crystal & space group & system & experimental value & theory & remark & result \\
\hline
MgHg₂SeTe₂ & Immm, orthorhombic & - & - & PBEsol & - & density 8.235 g/cm³; mean distance to the nearest neighbour 2.870 Å; lattice constant a 4.200 Å; lattice constant b 5.743 Å; lattice constant c 12.70 Å; mean distance from the Hg site to its 6 nearest neighbours 2.964 Å \\
NbFe₂Au₈ & C2/m, monoclinic & - & - & PBEsol & - & density 16.66 g/cm³; mean distance to the nearest neighbour 2.728 Å; lattice constant a 14.57 Å; lattice constant b 3.947 Å; lattice constant c 6.387 Å; β of the conventional cell 105.0 ° \\
Ta₃VNi₂ & Fmm2, orthorhombic & - & - & r2SCAN & - & density 13.31 g/cm³; mean distance to the nearest neighbour 2.518 Å; lattice constant a 4.778 Å; lattice constant b 8.644 Å; lattice constant c 8.596 Å; mean distance from the Ni site to its 10 nearest neighbours 2.548 Å \\
Zn4Te2SSe & Cm & - & - & PBEsol & - & density 5.375 g/cm³; mean distance to the nearest neighbour 2.438 Å; lattice constant a 15.16 Å; lattice constant b 4.096 Å; lattice constant c 7.055 Å; β of the conventional cell 117.7 ° \\
MnPt₅ & Amm2, orthorhombic & - & - & PBEsol & - & density 19.28 g/cm³; mean distance to the nearest neighbour 2.732 Å; lattice constant a 4.542 Å; lattice constant b 8.201 Å; lattice constant c 4.765 Å; mean distance from the Pt site to its 12 nearest neighbours 2.755 Å \\
PtIr₅Al₆ & Cmmm, orthorhombic & - & - & r2SCAN & - & density 13.38 g/cm³; mean distance to the nearest neighbour 2.598 Å; lattice constant a 4.125 Å; lattice constant b 12.38 Å; lattice constant c 6.407 Å; mean distance from the Ir site to its 8 nearest neighbours 2.607 Å \\
2H-MoSSe & - & - & - & rev-vdW-DF2 & - & density 6.006 g/cm³; mean distance to the nearest neighbour 2.455 Å; lattice constant a 3.234 Å; lattice constant c 12.64 Å; mean distance from the Mo site to its 6 nearest neighbours 2.475 Å \\
Pb₄H₆Cl₁₀Si₄ & P1̄, triclinic & at 3 GPa & - & HSE06+D3 & - & density 4.245 g/cm³; mean distance to the nearest neighbour 1.919 Å; shortest distance from Pb to its first shell of neighbours 1.739 Å; longest distance from Pb to its first shell of neighbours 1.752 Å; change in volume -23.76 % \\
Ti₅Mo & Amm2, orthorhombic & - & - & r2SCAN & - & density 5.513 g/cm³; mean distance to the nearest neighbour 2.746 Å; lattice constant a 4.507 Å; lattice constant b 3.225 Å; lattice constant c 13.89 Å; mean distance from the Mo site to its 14 nearest neighbours 2.961 Å \\
Rh & Fm-3m & +2% uniaxial strain along [110] & unstrained Rh (fcc, Fm-3m): density = 12.4 g/cm³ (298 K) & r2SCAN & - & density 12.33 g/cm³; mean distance to the nearest neighbour 2.683 Å; shortest distance from Rh to its first shell of neighbours 2.683 Å; longest distance from Rh to its first shell of neighbours 2.740 Å; mean transverse strain -0.478 % \\
SnIn4Se7 & P-3m1 & - & - & rev-vdW-DF2 & doubtful & density 6.055 g/cm³; lattice constant c 21.97 Å \\
AsF₃ & Fm3̄m, cubic & - & - & r2SCAN & - & density 5.666 g/cm³; mean distance to the nearest neighbour 2.324 Å; lattice constant a 5.367 Å; mean distance from the As site to its 8 nearest neighbours 2.324 Å \\
Ga₂B₃NAs₄ & R3m, rhombohedral & - & - & r2SCAN & - & density 5.144 g/cm³; mean distance to the nearest neighbour 2.032 Å; lattice constant a 3.531 Å; lattice constant c 43.54 Å; mean distance from the As site to its first shell of neighbours 2.197 Å \\
Sr₂Cu₂SnSe₅ & C2/m, monoclinic & - & - & r2SCAN & - & density 5.681 g/cm³; mean distance to the nearest neighbour 2.644 Å; lattice constant a 13.11 Å; lattice constant b 4.083 Å; lattice constant c 10.06 Å; β of the conventional cell 117.7 ° \\
Ta₇Ni & Im3̄m, cubic & +0.75% isotropic strain within the (110) plane & - & r2SCAN & - & density 16.01 g/cm³; mean distance to the nearest neighbour 2.800 Å; shortest distance from Ta to its first shell of neighbours 2.800 Å; longest distance from Ta to its first shell of neighbours 2.831 Å; strain normal to the (110) plane -0.942 % \\
SrIrAlO₆ & P3̄1c, trigonal & - & - & r2SCAN & - & density 5.599 g/cm³; mean distance to the nearest neighbour 1.961 Å; lattice constant a 5.046 Å; lattice constant c 10.84 Å; mean distance from the Sr site to its 6 nearest neighbours 2.525 Å \\